DFT results

Compound	Symmetry	Case	Functional	Remark	Result
Ag2La2O5	C2/m	-	SevenNet-l3i5 (machine-learned potential)	without LO-TO splitting	highest optical phonon frequency at Γ 507 cm^-1
LaRh2GaGe	I4mm	-	PBEsol	-	elastic constant C33 179.0 GPa; elastic constant C44 67.04 GPa; polarization-averaged intraband plasma energy 4.344 eV; intraband plasma frequency ω_p (E ∥ ab) 3.314 eV; c-axis Drude plasma frequency 5.887 eV; mean ρ_0 × λ over crystal directions 14.34 10⁻¹⁶ Ω m²
Al2GaP3	P3m1	under uniaxial strain of -1.6% in the [0001] direction	GFN1-xTB (tight binding)	-	E_strained − E_unstrained 1.952 meV atom⁻¹; stress along the uniaxial loading direction (positive for tension) -1.881 GPa
AlGaLa	Amm2	-	PET-OMat-S (machine-learned potential)	-	formation enthalpy -0.6 eV per atom